First-principles data

Crystal  Symmetry  Theory  Result
C14H20MnN2O10  P-1, triclinic  r2SCAN+rVV10  nearest-neighbour H–O distance 0.99 Å; nearest-neighbour H–C distance 1.08 Å; nearest-neighbour C–O distance 1.25 Å; nearest-neighbour N–C distance 1.35 Å; nearest-neighbour Mn–O distance 2.14 Å
AgAs15  P-1  HSE06  calculated minimum vertical gap between the valence and conduction bands 1.33 eV; calculated fundamental gap including spin–orbit effects 0.97 eV